When CaMg2SnCl8 in P2/m is calculated with r2SCAN+rVV10, the calculated minimum vertical gap between the valence and conduction bands is 3.88 eV and the calculated SOC-corrected band gap is 3.68 eV.
We ran HSE06 on Li3NdBi2S6 in C2/m (remark: 4f levels left out) and found that its calculated minimum vertical gap between the valence and conduction bands is 2.90 eV.
When Bi3PSe3 in P21/m is calculated with r2SCAN+rVV10, the calculated minimum vertical gap between the valence and conduction bands is 0.72 eV and the calculated SOC-corrected band gap is 0.13 eV.
When AcHTe in P-6m2, hexagonal is calculated with HSE06, the calculated minimum vertical gap between the valence and conduction bands is 2.96 eV, the calculated SOC-corrected band gap is 2.56 eV and the calculated smallest same-k valence-to-conduction gap with SOC is 2.66 eV.
We ran HSE06 on apatite-type pentastrontium chloride tris(phosphate) and found that its calculated minimum vertical gap between the valence and conduction bands is 7.03 eV and its calculated SOC-corrected band gap is 6.92 eV.
When cubic rubidium trifluorocadmate in Pm-3m, cubic is calculated with HSE06, the calculated minimum vertical gap between the valence and conduction bands is 7.00 eV and the calculated SOC-corrected band gap is 5.22 eV.
When ZnIn2CrF6 in I4/mmm, tetragonal is calculated with HSE06, the calculated minimum vertical gap between the valence and conduction bands is 3.09 eV.
When BaAg(SeO4)2 in P-1, triclinic is calculated with r2SCAN, the calculated minimum vertical gap between the valence and conduction bands is 1.00 eV.
We ran HSE06 on Li2Cu2TiS4 in I-42m and found that its calculated minimum vertical gap between the valence and conduction bands is 2.91 eV and its calculated SOC-corrected band gap is 2.73 eV.
We ran HSE06 on ordered Rb1.5K0.5AuBi in Pm, monoclinic and found that its calculated minimum vertical gap between the valence and conduction bands is 1.49 eV, its calculated SOC-corrected band gap is 1.33 eV and its calculated smallest same-k valence-to-conduction gap with SOC is 1.49 eV.
We ran HSE06 on CuSnAsSe3 in P21/m, monoclinic and found that its calculated minimum vertical gap between the valence and conduction bands is 0.84 eV, its calculated SOC-corrected band gap is 0.75 eV and its calculated smallest same-k valence-to-conduction gap with SOC is 0.81 eV.
When Co5RhS8 in F-43m, cubic is calculated with HSE06, the calculated minimum vertical gap between the valence and conduction bands is 1.30 eV.